DFT results

## 4H-silicon carbide, S substitutional on C, 4H polytype, charge +1, spin 1/2, on the hexagonal site of C, about Cs symmetry, nucleus: Si with 4 C at 1.88 to 1.89 Å, 2.71 Å from the atom with the most spin, mean of 2 alike
DFT-HSE06 results
remark: rough, as it's sensitive to the k-mesh; the isotropic part lacks core polarization
isotropic part of the ²⁹Si hyperfine tensor: -19.1 MHz
axial component b of the ²⁹Si hyperfine tensor (A∥ = a + 2b): -1.54 MHz

## diamond cubic silicon (Fd-3m, cubic), In–Cr complex (In_Si–Cr_i), charge +1, spin 2, about Cs symmetry, nucleus: Si with 3 Si at 2.34 to 2.36 Å, 1 In at 2.67 Å and 1 Cr at 2.71 Å, 2.71 Å from the atom with the most spin, mean of 2 alike
r2SCAN on HSE06 geometries results
remark: the isotropic part lacks core polarization
isotropic part of the ²⁹Si hyperfine tensor: 8.34 MHz
axial component b of the ²⁹Si hyperfine tensor (A∥ = a + 2b): 2.83 MHz